DFT results

1. Si36N22C28H54 model of a-SiCN:H at 39 at% H, one N2 molecule, at one cell's bottleneck, in a ring of 13 Si, 10 C and 3 N atoms, centred 1.78 Å from the nearest atom of the undisturbed glass, closest contact N to H 2.28 Å, at the transition state: r²SCAN+rVV10 (remark: the glass is a bond-switching model) net molecular charge (Bader) -0.03 e, intramolecular bond distance 1.112 angstrom, largest single-atom displacement of the glass network 2.53 angstrom, ΔE_strain of the amorphous host 0.29 eV
2. organosilicate glass (SiCOH) with one methyl group to three Si (modelled as Si30C10O55H30), one triplet O2 molecule, at one cell's bottleneck, in a ring of 8 Si and 8 O atoms, centred 1.38 Å from the nearest atom of the undisturbed glass, closest contact O to H 2.36 Å, at the transition state: r²SCAN+rVV10 (remark: the glass is a bond-switching model; the search can miss sites where the gas takes an electron or reacts) net molecular charge (Bader) -0.03 e, ratio of the molecule's spin magnetic moment to its gas-phase value 0.98, intramolecular bond distance 1.224 angstrom, largest single-atom displacement of the glass network 1.05 angstrom, ΔE_strain of the amorphous host 0.36 eV
3. SiO2 in non-crystalline form, one triplet O2 molecule, at one cell's lowest site, centred 2.94 Å from the nearest atom of the undisturbed glass, closest contact O to O 2.97 Å, at rest: r²SCAN+rVV10 (remark: a learned potential made the glass; the search can miss sites where the gas takes an electron or reacts) net molecular charge (Bader) -0.01 e, ratio of the molecule's spin magnetic moment to its gas-phase value 0.99, intramolecular bond distance 1.224 angstrom, largest single-atom displacement of the glass network 0.10 angstrom, ΔE_strain of the amorphous host 0.01 eV
4. amorphous TiO2, one H2 molecule, at one cell's lowest site, centred 2.45 Å from the nearest atom of the undisturbed glass, closest contact H to O 2.14 Å, at rest: r²SCAN+rVV10 (remark: a learned potential made the glass) net molecular charge (Bader) 0.00 e, intramolecular bond distance 0.746 angstrom, largest single-atom displacement of the glass network 0.08 angstrom, ΔE_strain of the amorphous host 0.05 eV